DFT (LDA) gives the (001) surface of monoclinic HfO2 [P21/c] (7.8 Å film) (remark: doubtful: it includes the strain energy of another functional's geometry) a surface formation energy of 1.90 J/m^2.
PET-MAD-S 1.6 (machine-learned potential) predicts that a (11-20)-oriented surface of beta-disodium disulfide [P6_3/mmc] (11.2 Å film) has a surface formation energy of 0.49 J/m^2.
BLYP predicts that a (110)-oriented surface of triiron silicide [Fm-3m] (7.8 Å film) (remark: doubtful: it includes the strain energy of another functional's geometry) has a surface formation energy of 1.59 J/m^2.
MACE-MPA-0 (machine-learned potential) gives a (001)-oriented surface of orthorhombic calcium dichloride [Pnnm] (10.3 Å film) (remark: doubtful) a surface formation energy of 0.40 J/m^2.
vdW-DF predicts that a (001)-oriented surface of PdNi2 [C2/c] (10.5 Å film) (remark: doubtful: it includes the strain energy of another functional's geometry) has a surface formation energy of 1.46 J/m^2.
DFT (PBE) gives a (11-20)-oriented surface of indium gallium zinc oxide [R3m] (6.7 Å film) a surface formation energy of 0.93 J/m^2.
DFT (PBE) predicts that a (11-20)-oriented surface of ordered Hf0.5Ti0.5N [P-6m2] (4.6 Å film) has a surface formation energy of 2.51 J/m^2.
DFT (PBEsol) predicts that the (001) surface of CdSe2O5 [C2/c] (10.4 Å film) has a surface formation energy of 0.21 J/m^2.
DFT (r2SCAN) predicts that a (11-20)-oriented surface of anti-NiAs-type niobium(III) nitride (4.5 Å film) has a surface formation energy of 2.78 J/m^2.
PBEsol+D3(BJ) gives the (11-20) surface of Na2Li2TeSe [R3m] (7.1 Å film) (remark: doubtful: it includes the strain energy of another functional's geometry) a surface formation energy of 0.49 J/m^2.
DFT (PBEsol) predicts that the (11-20) surface of YSi2 [P6/mmm] (6.1 Å film) has a surface formation energy of 0.83 J/m^2.
MACE-MPA-0 (machine-learned potential) predicts that a (100)-oriented surface of ordered In0.4Ga0.6As [Imm2] (4.2 Å film) has a surface formation energy of 0.44 J/m^2.
DFT (PBEsol) predicts that a (100)-oriented surface of In3NAs2 [Imm2] (8.0 Å film) has a surface formation energy of 0.56 J/m^2.
DFT (LDA) predicts that a (11-20)-oriented surface of MgSnSSe [R3m] (5.9 Å film) has a surface formation energy of 0.53 J/m^2.
PBE+D3(BJ) predicts that a (11-20)-oriented surface of ordered CdS0.5Se0.5 [P3m1] (6.3 Å film) (remark: doubtful: it includes the strain energy of another functional's geometry) has a surface formation energy of 0.56 J/m^2.
rev-vdW-DF2 gives the (11-20) surface of GaAl2PAs2 [P3m1] (5.9 Å film) (remark: doubtful: it includes the strain energy of another functional's geometry) a surface formation energy of 0.92 J/m^2.
DFT (PBEsol) predicts that the (11-20) surface of TaWN2 [P-6m2] (5.8 Å film) has a surface formation energy of 2.54 J/m^2.
DFT (r2SCAN) predicts that a (100)-oriented surface of AlB2N2P [Imm2] (5.1 Å film) (remark: doubtful: it includes the strain energy of another functional's geometry) has a surface formation energy of 1.30 J/m^2.
PET-OMat-S (machine-learned potential) predicts that a (11-20)-oriented surface of ordered Sn0.25Si0.75C [P3m1] (4.8 Å film) has a surface formation energy of 2.09 J/m^2.
r²SCAN+rVV10 predicts that a (11-20)-oriented surface of C2Si [P3m1] (8.8 Å film) has a surface formation energy of 2.56 J/m^2.
DFT (LDA) gives a (001)-oriented surface of rock-salt magnesium selenide (10.9 Å film) (remark: doubtful: it includes the strain energy of another functional's geometry) a surface formation energy of 0.49 J/m^2.
DFT (PBE) gives a (11-20)-oriented surface of InAl2P3 [P3m1] (7.9 Å film) (remark: doubtful: it includes the strain energy of another functional's geometry) a surface formation energy of 0.72 J/m^2.
DFT (PBE) predicts that a (001)-oriented surface of C54 titanium disilicide (4.3 Å film) (remark: doubtful: it includes the strain energy of another functional's geometry) has a surface formation energy of 1.82 J/m^2.
r²SCAN+SOC gives the (010) surface of ScZrGa2Ge2 [Amm2] (3.9 Å film) (remark: doubtful: it includes the strain energy of another functional's geometry) a surface formation energy of 1.21 J/m^2.